{"formula": "Sn–N bond-breaking step in wet etching of surface-oxidized tin nitride by aqueous H2O2 (Sn(OH)3-NHSn(OH)3 cluster, no O–O scission)", "case": "3 additional explicit H₂O, etchant at 1 mol L⁻¹, path starting with binding of the new group at the metal center", "xc": "r2SCAN-D4/SMD//B3LYP-D4", "remark": "this method missed its lab check; includes the metal's uptake of water; the metal may hold too few waters; forms with a further bridge, which can be much lower, were left out", "Gibbs energy of the first transition state relative to the separated reactants (Sn-O forms and H transfer, 25 °C) [kJ/mol]": -96.0, "Gibbs energy of the intermediate relative to the separated reactants (with the bond whole and a new group other than water on the metal, 25 °C) [kJ/mol]": -118.8, "Gibbs energy of the second transition state relative to the separated reactants (Sn-N breaks and H transfer, 25 °C) [kJ/mol]": -60.2, "Gibbs energy of the product complex relative to the separated reactants (25 °C) [kJ/mol]": -135.2}
{"formula": "wet-chemical oxidation of silicon by an aqueous NH3/H2O2 mixture as modeled at the Si-Si bond of the Si(SiH3)3-SiH3 cluster", "case": "extra explicit H2O: 3, etchant: 1 M and preassociated, oxidation: multistep", "xc": "PBE0-D3(BJ)/SMD//B3LYP-D4", "remark": "this method missed its lab check; the vibrations don't confirm a saddle", "Gibbs energy of the first transition state relative to the separated reactants (Si-O forms, 25 °C) [kJ/mol]": 64.0}
{"formula": "attack of H2O2 on the Si-N bond of the silicon nitride model cluster Si(OH)3-N(SiH3)2 in aqueous solution, cleaving it with the O-O bond of H2O2 preserved", "case": "plus 3 explicit H2O, etchant conc. 1 M, proceeding associatively", "xc": "LC-ωPBE-D3(BJ)/SMD//B3LYP-D4", "remark": "this method missed its lab check; in ωB97M-V/SMD it lies below a neighboring minimum, so is no barrier from that side", "Gibbs energy of the first transition state relative to the separated reactants (Si-O forms and H transfer, 25 °C) [kJ/mol]": 75.1}
{"formula": "Ge-Si bond breaking by HF2⁻(aq) in SiGe modeled as a Ge(SiH3)(OH)2-SiH3 cluster", "case": "plus 6 explicit H2O, etchant conc. 1 M, proceeding associatively", "xc": "r2SCAN-D4/SMD//B3LYP-D4", "remark": "this method missed its lab check; no saddle was found, so a constrained structure stands in for it", "Gibbs energy of the first transition state relative to the separated reactants (Ge-F forms, 25 °C) [kJ/mol]": 61.9}
{"formula": "splitting of Ge(OGeH3)2(OH)-OGeH3 (GeO2 model cluster) at the Ge–O bond by H2O2 (its O–O bond remaining unbroken) under aqueous conditions", "case": "plus 3 explicit H2O, etchant conc. 1 M, proceeding associatively", "xc": "ωB97M-V/SMD//B3LYP-D4", "remark": "this method missed its lab check; in ωB97M-V/SMD it lies below a neighboring minimum, so is no barrier from that side", "Gibbs energy of the first transition state relative to the separated reactants (Ge-O forms and 2 H transfers, 25 °C) [kJ/mol]": 66.7, "Gibbs energy of the second transition state relative to the separated reactants (H transfer, 25 °C) [kJ/mol]": 63.3}
{"formula": "the aqueous cleavage of the Si-N bond of Si(SiH3)(NH2)2-NHSiH3 (a cluster model of silicon-rich nitride) by HF with H3O⁺", "case": "3 further explicit waters, etchant at 1 mol/L, its parts already together, associative path", "xc": "LC-ωPBE-D3(BJ)/SMD//B3LYP-D4", "remark": "this method missed its lab check", "Gibbs energy of the first transition state relative to the separated reactants (Si-O forms, 25 °C) [kJ/mol]": -22.1, "Gibbs energy of the first intermediate relative to the separated reactants (adduct, 25 °C) [kJ/mol]": -41.3, "Gibbs energy of the third transition state relative to the separated reactants (Si-F forms and 2 H transfers, 25 °C) [kJ/mol]": -45.0}
{"formula": "In-As bond breaking by OH⁻(aq) in InAs modeled as an In(OH)2(H2O)-AsH2 cluster", "case": "2 additional explicit water molecules, 1 M etchant, hydrolysis", "xc": "LC-ωPBE-D3(BJ)/SMD//B3LYP-D4", "remark": "this method missed its lab check; no saddle was found, so a constrained structure stands in for it; includes the metal's uptake of water; the metal may hold too few waters", "Gibbs energy of the first transition state relative to the separated reactants (In-O forms and In-As breaks, 25 °C) [kJ/mol]": 60.8}
{"formula": "Ga–O bond-breaking step in the wet etching of Ga2O3 (modeled by the Ga(OH)2(H2O)-OGa(OH)2(H2O) cluster) by aqueous HO2⁻ with retention of the etchant's O–O bond", "case": "3 additional explicit H₂O, etchant at 1 mol L⁻¹, path starting with binding of the new group at the metal center", "xc": "ωB97M-V/C-PCM//B3LYP-D4", "remark": "this method missed its lab check; includes the metal's uptake of water; the metal may hold too few waters; forms with a further bridge, which can be much lower, were left out", "Gibbs energy of the first transition state relative to the separated reactants (Ga-O forms and H transfer, 25 °C) [kJ/mol]": -37.6, "Gibbs energy of the intermediate relative to the separated reactants (with the bond whole and a new group other than water on the metal, 25 °C) [kJ/mol]": -74.9, "Gibbs energy of the second transition state relative to the separated reactants (Ga-O breaks, 25 °C) [kJ/mol]": -41.2}
{"formula": "the aqueous cleavage of the Sn-O bond of Sn(CH3)(OH)2-OSn(OH)2CH3 (a cluster model of a tin-oxo resist) by H2PO4⁻", "case": "3 further explicit waters, etchant at 1 mol/L, a path on which the metal first binds the new group", "xc": "ωB97M-V/C-PCM//B3LYP-D4", "remark": "this method missed its lab check; includes the metal's uptake of water; the metal may hold too few waters; forms with a further bridge, which can be much lower, were left out", "Gibbs energy of the first transition state relative to the separated reactants (Sn-O forms, 25 °C) [kJ/mol]": -18.5, "Gibbs energy of the second intermediate relative to the separated reactants (with the bond whole and a new group other than water on the metal, 25 °C) [kJ/mol]": -51.1, "Gibbs energy of the product complex relative to the separated reactants (25 °C) [kJ/mol]": -34.6}
{"formula": "aqueous cleavage of the Si-N bond of Si(OSiH3)2(NH2)-NHSiH3 (a cluster model of silicon oxynitride) by HO2⁻ (keeping its O-O bond)", "case": "plus 3 explicit H2O, etchant conc. 1 M, proceeding associatively", "xc": "r2SCAN-D4/SMD//B3LYP-D4", "remark": "this method missed its lab check; the vibrations don't confirm a saddle", "Gibbs energy of the first transition state relative to the separated reactants (Si-O forms, 25 °C) [kJ/mol]": 31.3}
{"formula": "hydrolytic cleavage of the silicon–germanium bond of the SiGe model compound Si(GeH3)(OH)2-GeH3 by H2O in an aqueous medium", "case": "3 additional explicit water molecules, pure water, associative mechanism", "xc": "DLPNO-CCSD(T)/CBS//B3LYP-D4 plus ωB97M-V/SMD solvation", "remark": "this method missed its lab check", "Gibbs energy of the first transition state relative to the separated reactants (Si-O forms, 25 °C) [kJ/mol]": 61.9, "Gibbs energy of the first intermediate relative to the separated reactants (adduct, 25 °C) [kJ/mol]": 57.4, "Gibbs energy of the second transition state relative to the separated reactants (Si-Ge breaks and H transfer, 25 °C) [kJ/mol]": 83.1, "Gibbs energy of the second intermediate relative to the separated reactants (with the bond broken and a new group on the center, 25 °C) [kJ/mol]": 56.9}
{"formula": "aqueous-phase scission of the indium–nitrogen bond in In(OH)F(H2O)-NHIn(OH)2(H2O) (a molecular model for InN) by HCl", "case": "route starting with metal binding of the new group, in 1 M pre-associated etchant with 3 extra explicit solvent waters", "xc": "LC-ωPBE-D3(BJ)/SMD//B3LYP-D4", "remark": "this method missed its lab check; the vibrations don't confirm a saddle; includes the metal's uptake of water; the metal may hold too few waters; forms with a further bridge, which can be much lower, were left out", "Gibbs energy of the first transition state relative to the separated reactants (In-Cl forms, 25 °C) [kJ/mol]": -59.5}
{"formula": "the aqueous cleavage of the Si-Br bond of Si(SiH3)3-Br (a cluster model of silicon after a halogen's etch) by HF", "case": "6 further explicit waters, etchant at 1 mol/L, associative path", "xc": "LC-ωPBE-D3(BJ)/SMD//B3LYP-D4", "remark": "this method missed its lab check; no saddle was found, so a constrained structure stands in for it", "Gibbs energy of the first transition state relative to the separated reactants (Si-F forms, 25 °C) [kJ/mol]": 34.8}
{"formula": "oxidation in aqueous solution of the Si-Si bond in Si(OH)F-Si on an edge of a ten-silicon-atom cage capped with H, mimicking a (100) face, by H2O2 together with HCl", "case": "extra explicit H2O: 3, etchant: 1 M and preassociated, oxidation: multistep", "xc": "PBE0-D3(BJ)/SMD//B3LYP-D4", "remark": "this method missed its lab check; in ωB97M-V/SMD it lies below a neighboring minimum, so is no barrier from that side", "Gibbs energy of the first transition state relative to the separated reactants (Si-O forms and 2 H transfers, 25 °C) [kJ/mol]": 52.8}
{"formula": "Hf–O rupture in Hf(OH)3–OTi(OH)3 by O–O-retaining H2O2 in aqueous medium (cluster model, doped or mixed HfO2)", "case": "3 additional explicit H₂O, etchant at 1 mol L⁻¹, path starting with binding of the new group at the metal center", "xc": "ωB97M-V/SMD//B3LYP-D4", "remark": "this method missed its lab check; includes the metal's uptake of water; the metal may hold too few waters; forms with a further bridge, which can be much lower, were left out", "Gibbs energy of the first transition state relative to the separated reactants (Hf-O forms, 25 °C) [kJ/mol]": -21.6, "Gibbs energy of the first intermediate relative to the separated reactants (with the bond whole and a new group other than water on the metal, 25 °C) [kJ/mol]": -46.8, "Gibbs energy of the second transition state relative to the separated reactants (H transfer, 25 °C) [kJ/mol]": -46.3, "Gibbs energy of the second intermediate relative to the separated reactants (with the bond whole and a new group other than water on the metal, 25 °C) [kJ/mol]": -63.6, "Gibbs energy of the third transition state relative to the separated reactants (2 H transfers, 25 °C) [kJ/mol]": -19.0}
{"formula": "aq. H2O2 oxidation of In(OH)2(H2O)-PH2 (In-P bond, InP cluster model)", "case": "+1 explicit H2O, [etchant] = 1 M, multi-step oxidation mechanism", "xc": "ωB97M-V/SMD//B3LYP-D4", "remark": "this method missed its lab check; probably too high, as this functional overestimates saddles with a long O-O bond; includes the metal's uptake of water; the metal may hold too few waters", "Gibbs energy of the first transition state relative to the separated reactants (P-O forms, O-O breaks and H transfer, 25 °C) [kJ/mol]": 121.9}
{"formula": "the aqueous cleavage of the Si-O bond of SiF3-OSiH3 (a cluster model of SiO2) by F⁻", "case": "4 further explicit waters, etchant at 1 mol/L, associative path", "xc": "ωB97M-V/C-PCM//B3LYP-D4", "remark": "this method missed its lab check; no saddle was found, so a constrained structure stands in for it", "Gibbs energy of the first transition state relative to the separated reactants (Si-F forms, 25 °C) [kJ/mol]": 30.0}
{"formula": "aqueous oxidation of the Si-Si bond of Si(OH)-Si at a corner of a ten-atom cage cut from silicon and capped with H, as on a (111) face (a cluster model of silicon) by H2O2 with F⁻", "case": "extra explicit H2O: 3, etchant: 1 M and preassociated, oxidation: multistep", "xc": "r2SCAN-D4/SMD//B3LYP-D4", "remark": "this method missed its lab check; in ωB97M-V/SMD it lies below a neighboring minimum, so is no barrier from that side", "Gibbs energy of the first transition state relative to the separated reactants (Si-O forms and H transfer, 25 °C) [kJ/mol]": 51.1}
{"formula": "acid-promoted hydrolysis of the Ge–N linkage in GeF3-NHGe(OH)3, a molecular model of surface-oxidised germanium nitride, by H3O⁺ in the aqueous phase", "case": "plus 3 explicit H2O, etchant conc. 1 M, proceeding associatively", "xc": "ωB97M-V/SMD//B3LYP-D4", "remark": "this method missed its lab check; in ωB97M-V/SMD it lies below a neighboring minimum, so is no barrier from that side; probably too high, as the hydronium must stay beside the bond", "Gibbs energy of the first transition state relative to the separated reactants (Ge-O forms, 25 °C) [kJ/mol]": 33.0, "Gibbs energy of the third transition state relative to the separated reactants (H transfer, 25 °C) [kJ/mol]": 1.0}
{"formula": "HCl-assisted oxidation by H2O2 in water of the Ge-Si bond in a Ge(OH)3-SiH3 cluster representing SiGe", "case": "extra explicit H2O: 3, etchant: 1 M and preassociated, oxidation: multistep", "xc": "r2SCAN-D4/SMD//B3LYP-D4", "remark": "this method missed its lab check; no saddle was found, so a constrained structure stands in for it", "Gibbs energy of the first transition state relative to the separated reactants (Si-O forms, Ge-Si breaks and H transfer, 25 °C) [kJ/mol]": 31.6, "Gibbs energy of the third transition state relative to the separated reactants (Si-O breaks, 25 °C) [kJ/mol]": 20.1}
{"formula": "hydrolytic cleavage of the silicon–oxygen bond of the SiO2 model compound Si(OH)3-OSi(OH)3 by H2O in an aqueous medium", "case": "6 additional explicit water molecules, pure water, associative mechanism", "xc": "ωB97M-V/C-PCM//B3LYP-D4", "remark": "this method missed its lab check; in ωB97M-V/SMD it lies below a neighboring minimum, so is no barrier from that side", "Gibbs energy of the first transition state relative to the separated reactants (Si-O forms, 25 °C) [kJ/mol]": 41.7, "Gibbs energy of the second transition state relative to the separated reactants (H transfer, 25 °C) [kJ/mol]": 63.0, "Gibbs energy of the third transition state relative to the separated reactants (H transfer, 25 °C) [kJ/mol]": 61.2, "Gibbs energy of the fourth transition state relative to the separated reactants (Si-O breaks, 25 °C) [kJ/mol]": 54.6}
{"formula": "H3O⁺-mediated Si–O bond hydrolysis in SiH2(GeH3)–OH (SiGe cluster model) in aqueous solution", "case": "plus 3 explicit H2O, etchant conc. 1 M, proceeding associatively", "xc": "LC-ωPBE-D3(BJ)/SMD//B3LYP-D4", "remark": "this method missed its lab check; in ωB97M-V/SMD it lies below a neighboring minimum, so is no barrier from that side; probably too high, as the hydronium must stay beside the bond", "Gibbs energy of the first transition state relative to the separated reactants (Si-O forms and H transfer, 25 °C) [kJ/mol]": 44.1, "Gibbs energy of the second transition state relative to the separated reactants (Si-O breaks and H transfer, 25 °C) [kJ/mol]": 46.4}
{"formula": "aqueous oxidation of the Si-H bond of SiH2(NH2)-H (a cluster model of hydrogen-rich nitride or polysilazane) by peracetic acid", "case": "with 3 extra water molecules treated explicitly, 1 mol L⁻¹ etchant, oxidation via a multistep mechanism", "xc": "ωB97M-V/SMD//B3LYP-D4", "remark": "this method missed its lab check; no saddle was found, so a constrained structure stands in for it", "Gibbs energy of the first transition state relative to the separated reactants (Si-O forms, 25 °C) [kJ/mol]": 38.6}
{"formula": "the aqueous cleavage of the Sn-O bond of Sn(OH)3-OSn(OH)3 (a cluster model of SnO2) by NH2OH (by its O)", "case": "3 further explicit waters, etchant at 1 mol/L, a path on which the metal first binds the new group", "xc": "ωB97M-V/C-PCM//B3LYP-D4", "remark": "this method missed its lab check; includes the metal's uptake of water; the metal may hold too few waters; forms with a further bridge, which can be much lower, were left out", "Gibbs energy of the first transition state relative to the separated reactants (Sn-O forms and H transfer, 25 °C) [kJ/mol]": -89.3, "Gibbs energy of the intermediate relative to the separated reactants (with the bond whole and a new group other than water on the metal, 25 °C) [kJ/mol]": -113.4, "Gibbs energy of the second transition state relative to the separated reactants (Sn-O breaks, 25 °C) [kJ/mol]": -74.9, "Gibbs energy of the product complex relative to the separated reactants (25 °C) [kJ/mol]": -75.2}